Computed values

When D019 YAl3 in P63/mmc is calculated with mBEEF, the density of states within about 0.2 eV of the Fermi level is 0.325 states/eV per atom.
We ran MS2 on CuGePS in R3m (lattice fixed to that of CuGePSe) and found that its density of states within about 0.2 eV of the Fermi level is 0.051 states/eV per atom.